Within PET-OMat-S (machine-learned potential), HfZr3Pt4Pd8 in I4/mmm is found to have a heat of formation of -0.9 eV per atom. Within SCAN, LaBiCu2O4 in P-3m1, trigonal (in the LaYCu2O4 lattice) is found to have a calculated smallest direct gap of 1.960 eV.